InGaAlAs3 in P3m1 | MS2 | calculated smallest direct gap: 0.564 eV